DFT results

| formula | symmetry | case | method | work function [eV] |
|---|---|---|---|---|
| hafnium tin selenide (HfSnSe<sub>4</sub>) | - | sheet | PBEsol | 5.8 |
| rock-salt InN | Fm-3m | (001) surface, 7.0 Å film | r2SCAN | 4.3 |